1. Zn2InGa4 [Immm]: r²SCAN In quadrupolar coupling magnitude 63.4 MHz, highest pure quadrupole resonance frequency of indium 9.87 MHz, electric field gradient Vzz at Ga 4.69 ×10²¹ V/m², EFG asymmetry parameter η at the Ga site 0.03, Ga quadrupolar coupling magnitude 19.4 MHz, highest pure quadrupole resonance frequency of gallium 9.69 MHz
2. Zr2TaAg [Pmmm]: r²SCAN Ta quadrupolar coupling magnitude 1925 MHz, highest pure quadrupole resonance frequency of tantalum 388 MHz, electric field gradient Vzz at Ag -7.37 ×10²¹ V/m², EFG asymmetry parameter η at the Ag site 0.49
3. ZrTaCu [P4/nmm]: r²SCAN Ta quadrupolar coupling magnitude 1327 MHz, highest pure quadrupole resonance frequency of tantalum 284 MHz, electric field gradient Vzz at Cu 0.42 ×10²¹ V/m², EFG asymmetry parameter η at the Cu site 0.00, Cu quadrupolar coupling magnitude 2.22 MHz, highest pure quadrupole resonance frequency of copper 1.11 MHz
4. MnCr2VO8 [Cmmm]: r2SCAN+U Cr quadrupolar coupling magnitude 20.5 MHz, highest pure quadrupole resonance frequency of chromium 11.3 MHz, electric field gradient Vzz at V -2.49 ×10²¹ V/m², EFG asymmetry parameter η at the V site 0.97, V quadrupolar coupling magnitude 3.14 MHz, highest pure quadrupole resonance frequency of vanadium 0.604 MHz